Computed values

At the optB88-vdW//rev-vdW-DF2 level, an adlayer of NiCp on Al-terminated NiAl(100) (1.49 nm² cell) (remark: not checked against measurements) shows a mean formation energy per adsorbate (4.7 per nm², against Ni(s), CH4(g) and H2(g)) of 4.63 eV.